First-principles data

According to GGA-PBEsol, PbMgSSe (C2/m, No. 12) has a directional harmonic mean hole mass ⟨1/mh*⟩⁻¹ of 0.506 m_e.
At the GGA-PBEsol level, ordered Na0.5Li0.5CuBr2 (I222, No. 23) (remark: doubtful: it relaxed to a cell whose proportions differ from the given one's by over 8%) shows a directional harmonic mean hole mass ⟨1/mh*⟩⁻¹ of 0.954 m_e, a shear modulus (VRH average) of 3.50 GPa, a VRH-averaged elastic modulus E of 9.67 GPa, an isotropic Poisson ratio (VRH) of 0.382 and an isotropic aggregate VP of 2.134 km/s.
According to GGA-PBEsol, CsPtO6I (P312, No. 149) (remark: doubtful: two programs disagree under PBEsol) has a directional harmonic mean hole mass ⟨1/mh*⟩⁻¹ of 5.915 m_e.
According to r2SCAN+rVV10+SOC, Ga4PAs2Sb (I-4) has a directional harmonic mean hole mass ⟨1/mh*⟩⁻¹ of 0.113 m_e.
According to HLE16, ordered AlP0.25As0.5Sb0.25 (R3m, No. 160) has a directional harmonic mean hole mass ⟨1/mh*⟩⁻¹ of 0.317 m_e.
According to LDA, TiAs2O6Cl2 (P-3) (remark: doubtful) has a directional harmonic mean hole mass ⟨1/mh*⟩⁻¹ of 3.096 m_e.
At the GGA-PBEsol level, MgHgS2 (Pmc21) shows a directional harmonic mean hole mass ⟨1/mh*⟩⁻¹ of 0.466 m_e, a shear modulus (VRH average) of 16.37 GPa, a VRH-averaged elastic modulus E of 44.92 GPa, a relative energy vs. the R-3m polymorph of -35.74 meV per atom and an isotropic Poisson ratio (VRH) of 0.372.
According to LDA, ScInS2 (R-3m, No. 166) has a directional harmonic mean hole mass ⟨1/mh*⟩⁻¹ of 0.280 m_e.
At the GGA-PBEsol level, InPO4 (indium phosphate) (Cmmm, No. 65) shows a directional harmonic mean hole mass ⟨1/mh*⟩⁻¹ of 1.485 m_e, a shear modulus (VRH average) of 92.94 GPa, a VRH-averaged elastic modulus E of 243.8 GPa, an isotropic Poisson ratio (VRH) of 0.312 and an isotropic aggregate VP of 7.650 km/s.
At the SOGGA level, Na2CdCl2Br2 (I4/mmm) shows a directional harmonic mean hole mass ⟨1/mh*⟩⁻¹ of 1.461 m_e.
At the r2SCAN+rVV10 level, Na3TaS2Se2 (Fmm2) shows a directional harmonic mean hole mass ⟨1/mh*⟩⁻¹ of 0.734 m_e.
At the GGA-PBEsol level, BaPb2S3 (Immm, No. 71) (remark: doubtful) shows a directional harmonic mean hole mass ⟨1/mh*⟩⁻¹ of 0.312 m_e.
According to HISS, Li2HgSiSe4 (I-42m, No. 121) has a directional harmonic mean hole mass ⟨1/mh*⟩⁻¹ of 1.436 m_e, a shear modulus (VRH average) of 18.00 GPa, a VRH-averaged elastic modulus E of 47.03 GPa, an elastic modulus C11 of 62.68 GPa, an elastic modulus C12 of 40.37 GPa and an elastic modulus C13 of 29.17 GPa.
According to mBEEF, Ca2Sb2O7 (calcium pyroantimonate) (C2/m, No. 12) (remark: doubtful: the cell isn't fully relaxed) has a directional harmonic mean hole mass ⟨1/mh*⟩⁻¹ of 2.520 m_e.
According to r²SCAN, KCdSb (P6_3/mmc, No. 194) has a directional harmonic mean hole mass ⟨1/mh*⟩⁻¹ of 0.080 m_e.
At the GGA-PBEsol level, ordered Rb0.5Cs0.5TlBr0.5Cl1.5 (Pm, No. 6) (remark: doubtful) shows a directional harmonic mean hole mass ⟨1/mh*⟩⁻¹ of 1.143 m_e.
According to r2SCAN+rVV10+SOC, CsNa2InCl6 (R3, No. 146) (remark: doubtful) has a directional harmonic mean hole mass ⟨1/mh*⟩⁻¹ of 2.469 m_e.
According to r2SCAN+D3(BJ), InGeS3 (C2/m, No. 12) (remark: doubtful) has a directional harmonic mean hole mass ⟨1/mh*⟩⁻¹ of 0.842 m_e.
According to GGA-PBEsol, Fr2AgAu5S4 (P-1, No. 2) has a directional harmonic mean hole mass ⟨1/mh*⟩⁻¹ of 0.434 m_e, a shear modulus (VRH average) of 5.72 GPa, a VRH-averaged elastic modulus E of 14.70 GPa, a frequency of the highest optical mode at Γ in the computed cell of 346.9 cm-1, an isotropic Poisson ratio (VRH) of 0.286 and an isotropic aggregate VP of 1.563 km/s.
At the r²SCAN level, Sr2Li2SSeF2 (P4mm, No. 99) (remark: doubtful) shows a directional harmonic mean hole mass ⟨1/mh*⟩⁻¹ of 0.892 m_e.
At the GGA-PBEsol level, Sr2MgS3 (P-3m1, No. 164) shows a directional harmonic mean hole mass ⟨1/mh*⟩⁻¹ of 0.488 m_e, a shear modulus (VRH average) of 33.60 GPa, a VRH-averaged elastic modulus E of 84.83 GPa, an elastic modulus C11 of 97.15 GPa and an elastic modulus C12 of 40.09 GPa.
At the r²SCAN level, ordered Ga0.5Al0.5P0.75Sb0.25 (C2, No. 5) shows a directional harmonic mean hole mass ⟨1/mh*⟩⁻¹ of 0.259 m_e.
At the r²SCAN level, CsCdP (P6_3/mmc, No. 194) shows a directional harmonic mean hole mass ⟨1/mh*⟩⁻¹ of 0.136 m_e.
At the r²SCAN level, CdTiN2 (R-3m) shows a directional harmonic mean hole mass ⟨1/mh*⟩⁻¹ of 0.341 m_e.
According to GGA-PBEsol, Mg2LaZnP3 (P6_3/mmc, No. 194) has a directional harmonic mean hole mass ⟨1/mh*⟩⁻¹ of 0.252 m_e, a shear modulus (VRH average) of 35.58 GPa, a VRH-averaged elastic modulus E of 90.85 GPa, an elastic modulus C11 of 135.1 GPa and an elastic modulus C12 of 42.04 GPa.
According to rVV10, GeSn2S6 (R-3, No. 148) has a directional harmonic mean hole mass ⟨1/mh*⟩⁻¹ of 0.758 m_e, a shear modulus (VRH average) of 21.35 GPa, a VRH-averaged elastic modulus E of 53.95 GPa, an elastic modulus C11 of 122.9 GPa and an elastic modulus C12 of 36.22 GPa.
According to rVV10, Sn2ZnO2Cl2 (C2/m, No. 12) has a directional harmonic mean hole mass ⟨1/mh*⟩⁻¹ of 1.060 m_e.
According to r²SCAN, KCdSbBr6 (P312) (remark: doubtful) has a directional harmonic mean hole mass ⟨1/mh*⟩⁻¹ of 4.598 m_e.
According to r²SCAN, MgSnHg2S4 (I-42m, No. 121) has a directional harmonic mean hole mass ⟨1/mh*⟩⁻¹ of 0.705 m_e.
According to r²SCAN, Al2NP (P3m1, No. 156) (remark: doubtful: the gap is so narrow that the bands may be inverted) has a directional harmonic mean hole mass ⟨1/mh*⟩⁻¹ of 0.420 m_e.
At the r²SCAN level, PbMg2CdTeSSe2 (P1, No. 1) shows a directional harmonic mean hole mass ⟨1/mh*⟩⁻¹ of 0.640 m_e, a frequency of the highest optical mode at Γ in the computed cell of 322.1 cm-1 and an energy relative to the composition-weighted average of PbCd3TeSSe2 and PbMg3TeSSe2 in their Cm forms of 0.873 meV per atom.
At the vdW-DF3-opt1 level, Cs3Nb2BiO9 (P-3m1, No. 164) (remark: doubtful: the gap is so narrow that the bands may be inverted) shows a directional harmonic mean hole mass ⟨1/mh*⟩⁻¹ of 1.422 m_e.